NaAs3 [No. 166] by PET-MAD-S 1.6 (machine-learned potential) → E_form 0.30 eV per atom
MoNbSi [No. 156] by DFT-PBEsol → volume 16.1 Å³/atom